Simulation summary

compound  space group  case  method  remark  result
intermetallic Ga2SnBi2  No. 139  lead-on-tin substitution, substituted fraction x = 1/5  SOGGA11  doubtful: it includes the strain energy of another functional's geometry  substitution energy E_sub 0.2 eV
Ag5Cu4  Fmm2  (010) surface, 17.6 Å film  PET-OMat-S (machine-learned potential)  -  γ_surf 0.9 J/m^2
(001)-oriented intermetallic LaSn surface  No. 63  8.8 Å thick film  r2SCAN  -  theoretical E_gap 0.0 eV
MgGeP2  No. 122  beryllium-on-magnesium substitution, substituted fraction x = 1/10  PBEsol  -  substitution energy E_sub 0.7 eV
lanthanum aluminum iodide (La3Al2I2)  No. 2  silicon-on-aluminum substitution (3-fold site), substituted fraction x = 1/8  AM05  -  electronic DOS in a window of about ±0.4 eV centered on the Fermi energy 0.663 states/eV per atom
In2Ga13Al9N15P9  P31m  close pair  r2SCAN+SOC  -  electronic DOS in a window of about ±0.4 eV centered on the Fermi energy 0.067 states/eV per atom
intermetallic ScTi4Rh5  No. 123  neutral missing titanium atom (14-fold site), 40-atom supercell, elemental reference states  SevenNet-0 (machine-learned potential)  -  defect formation energy 1.3 eV
(100)-oriented intermetallic TiRuAgAl surface  No. 119  7.5 Å thick film  HSE06  -  work function 4.1 eV